Computed values

compound	system	method	remark	result
bare Ta(110)	ordered monolayer of the alcohol C12H26O (R-OH → RO* + ½ H2, R = dodecyl), 5.21 molecules per nm², 2 per cell	BEEF-vdW on rev-vdW-DF2 geometries	this kind of calculation missed its lab check; such changes were mostly too negative	change in work function on coating -2.51 eV
clean Rh(111)	ordered monolayer of the phosphonic acid C8H19O3P (R-PO(OH)2 → RPO3* + H2, R = octyl), 2-molecule cell, 4.6 molecules/nm²	r2SCAN+rVV10 on rev-vdW-DF2 geometries	this kind of calculation missed its lab check; such changes were mostly too negative	change in work function on coating -0.95 eV
bare CoSi2(111), ending in a Si-Co-Si trilayer	ordered monolayer of the carboxylic acid C13H26O2 (R-COOH → RCOO* + ½ H2, R = dodecyl), 2-molecule cell, 3.28 molecules/nm²	r2SCAN+rVV10 on rev-vdW-DF2 geometries	this kind of calculation missed its lab check; such changes were mostly too negative	change in work function on coating -2.49 eV
bare α-Al2O3(1-102)	ordered monolayer of the phosphonic acid C12H27O3P (R-PO(OH)2 → RPO3H* + H*, R = dodecyl, H* on a surface anion), 4.11 molecules per nm², 1 per cell	r2SCAN+rVV10 on rev-vdW-DF2 geometries	this kind of calculation missed its lab check; such changes were mostly too negative	change in work function on coating (the step in the vacuum level, with no band bending) -1.08 eV
bare (110) surface of RuAl	ordered monolayer of the thiol C8H18S (R-SH → RS* + ½ H2, R = octyl), 2-molecule cell, 3.19 molecules/nm²	optB88-vdW on rev-vdW-DF2 geometries	this kind of calculation missed its lab check; r2SCAN+rVV10's magnetism here may be an artefact; such changes were mostly too negative; noisy by about 0.05 eV	change in work function on coating -1.00 eV
clean Au(111)	ordered monolayer of the amine C6H7N (R-NH2 → RNH2*, R = phenyl), 1-molecule cell, 3.43 molecules/nm²	BEEF-vdW on rev-vdW-DF2 geometries	this kind of calculation missed its lab check; such changes were mostly too negative; without the herringbone reconstruction	change in work function on coating -1.42 eV
bare (10-10) surface of GaN	ordered monolayer of the thiol C6HF5S (R-SH → RS* + H*, R = pentafluorophenyl, H* on a surface anion), 2-molecule cell, 4.06 molecules/nm²	BEEF-vdW on rev-vdW-DF2 geometries	this kind of calculation missed its lab check; such changes were mostly too negative	change in work function on coating (the step in the vacuum level, with no band bending) 1.05 eV
bare (10-10) surface of AlN	ordered monolayer of the phosphonic acid C6H6F9O3P (R-PO(OH)2 → RPO3H* + H*, R = 1H,1H,2H,2H-perfluorohexyl, H* on a surface anion), 1-molecule cell, 2.16 molecules/nm²	rev-vdW-DF2	this kind of calculation missed its lab check; such changes were mostly too negative; protons moved, so the layer isn't quite the equation's product	change in work function on coating (the step in the vacuum level, with no band bending) 1.27 eV
clean Ni(111)	ordered monolayer of the thiol C11H25NS (R-SH → RS* + ½ H2, R = 11-aminoundecyl), 1-molecule cell, 4.81 molecules/nm²	rev-vdW-DF2	this kind of calculation missed its lab check; such changes were mostly too negative	change in work function on coating -2.39 eV
bare (100) surface of MgO	ordered monolayer of the sulfonic acid C18H38O3S (R-SO3H → RSO3* + H*, R = octadecyl, H* on a surface anion), 2-molecule cell, 4.55 molecules/nm²	BEEF-vdW on rev-vdW-DF2 geometries	this kind of calculation missed its lab check; such changes were mostly too negative	change in work function on coating (the step in the vacuum level, with no band bending) 1.42 eV
bare rutile SnO2(110)	ordered monolayer of the carboxylic acid C7H6O2 (R-COOH → RCOO* + H*, R = phenyl, H* on a surface anion), 4.66 molecules per nm², 2 per cell	r2SCAN+rVV10 on rev-vdW-DF2 geometries	this kind of calculation missed its lab check; sensitive to the slab's thickness; such changes were mostly too negative	change in work function on coating (the step in the vacuum level, with no band bending) -1.99 eV
bare tetragonal SrTiO3(001), SrO-ended	ordered monolayer of the sulfonic acid C4H10O3S (R-SO3H → RSO3* + H*, R = butyl, H* on a surface anion), 3-molecule cell, 4.95 molecules/nm²	rev-vdW-DF2	this kind of calculation missed its lab check; such changes were mostly too negative	change in work function on coating (the step in the vacuum level, with no band bending) 1.94 eV
bare Cu(100)	ordered monolayer of the sulfonic acid C6H6O3S (R-SO3H → RSO3* + ½ H2, R = phenyl), 5.26 molecules per nm², 2 per cell	optB88-vdW on rev-vdW-DF2 geometries	this kind of calculation missed its lab check; such changes were mostly too negative; noisy by about 0.05 eV	change in work function on coating -1.70 eV
Si(111), with one OH on each top Si atom	ordered monolayer of the aminosilane C22H49NSi (O-H* + R-SiMe2(NMe2) → O-SiMe2R* + HNMe2, R = octadecyl), 1-molecule cell, 2.61 molecules/nm²	r2SCAN+rVV10 on rev-vdW-DF2 geometries	this kind of calculation missed its lab check; such changes were mostly too negative	change in work function on coating (the step in the vacuum level, with no band bending) -0.16 eV
clean Pd(111)	ordered monolayer of the amine C8H19N (R-NH2 → RNH2*, R = octyl), 1-molecule cell, 5.09 molecules/nm²	BEEF-vdW on rev-vdW-DF2 geometries	this kind of calculation missed its lab check; r2SCAN+rVV10's magnetism here may be an artefact; such changes were mostly too negative	change in work function on coating -3.14 eV
clean Re(0001)	ordered monolayer of the thiol C4H10S (R-SH → RS* + ½ H2, R = butyl), 2-molecule cell, 4.36 molecules/nm²	rev-vdW-DF2	this kind of calculation missed its lab check; such changes were mostly too negative	change in work function on coating -1.76 eV
bare Co(0001)	ordered monolayer of the alkyne C8H6 (R-C≡CH → RCC* + ½ H2, R = phenyl), 3.17 molecules per nm², 1 per cell	rev-vdW-DF2	this kind of calculation missed its lab check; such changes were mostly too negative	change in work function on coating -1.21 eV
hydroxylated wurtzite ZnO(0001), with 5.6 bridging OH per nm²	ordered monolayer of the silanetriol C10H7F17O3Si (O-H* + R-Si(OH)3 → O-Si(OH)2R* + H2O, R = 1H,1H,2H,2H-perfluorodecyl), 1-molecule cell, 2.77 molecules/nm²	optB88-vdW on rev-vdW-DF2 geometries	this kind of calculation missed its lab check; the polar slab has an unscreened field; such changes were mostly too negative; the silanes aren't cross-linked; protons moved, so the layer isn't quite the equation's product; includes a rearrangement of the surface	change in work function on coating (the step in the vacuum level, with no band bending) 3.23 eV
clean Pt(111)	ordered monolayer of the alcohol C12H26O (R-OH → RO* + ½ H2, R = dodecyl), 1-molecule cell, 5 molecules/nm²	optB88-vdW on rev-vdW-DF2 geometries	this kind of calculation missed its lab check; such changes were mostly too negative; noisy by about 0.05 eV	change in work function on coating -1.26 eV
clean Mo(110)	ordered monolayer of the amine C6H7N (R-NH2 → RNH2*, R = phenyl), 2-molecule cell, 4.09 molecules/nm²	r2SCAN+rVV10 on rev-vdW-DF2 geometries	this kind of calculation missed its lab check; such changes were mostly too negative	change in work function on coating -2.24 eV
bare Ag(111)	ordered monolayer of the alcohol C8H18O (R-OH → RO* + ½ H2, R = octyl), 3.97 molecules per nm², 2 per cell	BEEF-vdW on rev-vdW-DF2 geometries	this kind of calculation missed its lab check; such changes were mostly too negative	change in work function on coating -0.60 eV
pristine (110) surface of rutile TiO2	ordered monolayer of the phosphonic acid C12H24F3O3P (R-PO(OH)2 → RPO3H* + H*, R = 12,12,12-trifluorododecyl, H* on a surface anion), 3-molecule cell, 3.92 molecules/nm²	r2SCAN+rVV10 on rev-vdW-DF2 geometries	this kind of calculation missed its lab check; sensitive to the slab's thickness; such changes were mostly too negative; not every molecule is bonded to the surface; protons moved, so the layer isn't quite the equation's product	change in work function on coating (the step in the vacuum level, with no band bending) -0.23 eV
clean Ir(111)	ordered monolayer of the thiol C7H8S (R-SH → RS* + ½ H2, R = benzyl), 2-molecule cell, 4.49 molecules/nm²	r2SCAN+rVV10 on rev-vdW-DF2 geometries	this kind of calculation missed its lab check; such changes were mostly too negative	change in work function on coating -1.99 eV
clean Ti(0001)	ordered monolayer of the phosphonic acid C4H11O3P (R-PO(OH)2 → RPO3H* + ½ H2, R = butyl), 1-molecule cell, 3.37 molecules/nm²	rev-vdW-DF2	this kind of calculation missed its lab check; r2SCAN+rVV10's magnetism here may be an artefact; such changes were mostly too negative; a packing that reacted further is lower, so the layer may not last; without spin, though the layer may be magnetic	change in work function on coating -1.89 eV